According to DFT-r2SCAN, As1 Ca2 Li1 Na1 P1 (Pmm2) ((1,1) superlattice) has an atomic volume of 25.2 Å³/atom. According to DFT-r2SCAN, CsYTeSe (R3m) has an atomic volume of 36.1 Å³/atom. At the DFT-PBEsol level, RuSi (Pnma) shows a DOS within ~0.2 eV of E_F of 0.661 states/eV per atom, a Voigt–Reuss–Hill shear modulus of 112.1 GPa, a polycrystalline Young's modulus (Hill) of 291.2 GPa, a ν (Hill average) of 0.299, a polycrystalline longitudinal elastic wave velocity v_l of 6.962 km s⁻¹ and a polycrystalline shear wave velocity of 3.727 km s⁻¹. According to mTASK, Li2HgBr4 (I-42m) (at 1.5 GPa) has a calculated VBM–CBM gap of 3.70 eV. According to DD-r²SCANH, MgMoN2 (P63/mmc) (+1.6% uniaxial strain along [11-20]) has a calculated direct band gap of 2.112 eV. According to PET-OMat-S (machine-learned potential), Ga1 Hf2 Zr3 (P4/mmm) has a bulk modulus B of 93 GPa. According to DFT-PBEsol, BeCd3Te4 (I-42m) has a calculated VBM–CBM gap of 1.17 eV. At the HSE06+D3 level, P1 S1 (C2/c) (under 4 GPa pressure) shows a calculated direct band gap of 2.540 eV. According to PBEsol+DMFT, VPt2Se4Te2 (C2/m) has a largest paramagnetic-state d-shell local moment at long times of 1.984 μ_B, a maximum short-time (τ = 0) d-shell moment of 2.457 μ_B and a m*/m_band of 3.194. According to PET-OMat-S (machine-learned potential), Sc2GeTe (P63/mmc) has an elastic tensor component C44 of 54.99 GPa, a ν (Hill average) of 0.248, a polycrystalline longitudinal elastic wave velocity v_l of 4.781 km s⁻¹, a polycrystalline shear wave velocity of 2.769 km s⁻¹ and a θ_D from the mean sound velocity of 319.5 K. At the SCAN level, CaNbNO2 (I4cm) (on the lattice of SrNbNO2) shows a calculated VBM–CBM gap of 1.84 eV. In experiments on unstrained CaNbNO2 (Pnma), the optical gap is 1.9 eV (powder, diffuse reflectance onset). At the DFT-HSE06 level, CaAg2 (Imma) (-1.5% biaxial strain in the (010) plane) shows a DOS within ~0.2 eV of E_F of 0.322 states/eV per atom, a strain-induced change in total energy of 3.978 meV per atom and an avg. in-plane stress (+ = tension) of -1.822 GPa.